First-principles data

| compound | space group | system | functional | remark | direction-averaged hole mass m_h (harmonic mean) [m_e] |
|---|---|---|---|---|---|
| B2PAs | I-42d | +1.6% uniaxial strain parallel to [001] | TASK | - | 0.217 |
| BeHg3S4 | P-43m | +1.2% equibiaxial strain in (001) | vdW-DF3-opt1 | doubtful: the gap is so narrow that the bands may be inverted | 0.885 |